Calculated properties

a free-standing (101) film of 4 cation layers cut from polar orthorhombic (Pca21) HfO2 (polar axis c, bare) was studied in HSE06 on r2SCAN+rVV10 geometries (remark: not checked against measurements; the k-mesh can miss a band edge), where its electron affinity of the P+ face measured from the bulk EC equals 0.54 eV and its χ (bulk CBM, P⁻ surface) equals 1.74 eV. Within one-shot HSE06 on r2SCAN+rVV10 orbitals and geometries, a freestanding (100) film of orthorhombic TiO2 (brookite, space group Pbca) with a thickness of 6 cation layers (indexed in a 9.2 × 5.4 × 5.1 Å basis, double-sided NH3 adsorption, 1 per side per 28 Å² cell) (remark: not checked against measurements; sensitive to the arrangement of H; one-shot gaps come out too wide in this compound; the k-mesh can miss a band edge) is found to have an electron affinity averaged over both surfaces of 2.63 eV and a calculated electronic band gap (counting any surface states) of 4.25 eV. Within one-shot HSE06 on r2SCAN+rVV10 orbitals and geometries, an isolated slab with 3 metal-atom layers built from bulk ferroelectric Pca21 ZrO2 in the (010) orientation (polar axis [001], no adsorbates) (remark: not checked against measurements; it may have no barrier to the lower form; only metastable; the k-mesh can miss a band edge) is found to have an electron affinity χ referenced to the bulk CBM on the side with the higher vacuum level of 2.93 eV and an electron affinity measured from the bulk EC to the lower of the two surface vacuum levels of 2.61 eV. an isolated slab with 2 metal-atom layers built from bulk ferroelectric Pca21 Hf0.5Zr0.5O2 in the (111) orientation (polar c axis, alternating Hf/Zr planes, 1 × (F⁻ added to the positive face, O → F on the negative face) per 45 Å² surface cell) was studied in one-shot HSE06 on r2SCAN+rVV10 orbitals and geometries (remark: not checked against measurements; the k-mesh can miss a band edge), where its electron affinity of the P+ face measured from the bulk EC equals 2.77 eV and its χ (bulk CBM, P⁻ surface) equals 2.24 eV.